Simulation summary

Crystal  Space group  Case  Functional  Remark  Result
molybdenum phosphide (MoP)  P6̄m2  vacancy-mediated migration of Be, substituting for Mo, as a complex with a vacant Mo site  r²SCAN  a structure wasn't relaxed in its final electronic state  Bader charge on Be at the saddle point 1.54 e; μ(Be) at the transition state 0 Bohr magnetons; saddle-point relaxation volume 4.6 Å^3; d_min(Be-P) at the TS 2.26 angstrom; d_min(Be-Mo) at the TS 2.55 angstrom
O interstitial near the Al₂O₃/4H-SiC(0001) interface  -  0.4 Å into the amorphous Al2O3 from interface 2, the C face, (000-1), of 4H-SiC against Al2O3, bonded to 3 Si at charge +2, bonded to 2 Al + 1 C at charge -2  TASK  one site in one model; a metastable level in HSE06; includes a wider rearrangement of the stack; the defect moves or rebonds away from this site; the same calculation in HSE06 missed its lab check  trap energy ET − EV for the 0/-2 transition, with EV of 4H-SiC 0.02 eV
a-La₂Si₂O₇  -  reaction Si-O + HF → Si-F + H-O of one molecule with one Si-O bond, at one 1.61 Å bond picked for a low transition state, with the attacked Si bonded to 4 O, and the leaving O to 1 Si and 2 La at angles of 121° and 125° to the bond, before the molecule comes  r²SCAN+rVV10  a learned potential made the glass  partial charge of the attacked silicon from Bader analysis 3.21 e; Bader charge on the leaving O atom -1.55 e
(101) face of α-cristobalite (SiO₂) bearing 4.9 single silanols (≡Si–OH) per square nanometre  -  reaction O-Ta(NMe2)4* + OH → O-Ta(NMe2)3(NMeCH2)* + H2O (hydrogen abstraction by a radical; following O-H* + Ta(NMe2)5 → O-Ta(NMe2)4* + HNMe2; the grafted Ta is bonded to one O of the surface), in-plane supercell area of 1.63 nm²  r²SCAN+rVV10  not checked against measurements  overall reaction energy ΔE (isolated reactants → isolated products) -1.42 eV; reaction energy from isolated reactants to adsorbed products (before desorption) -1.68 eV; volatile by-product desorption energy 0.26 eV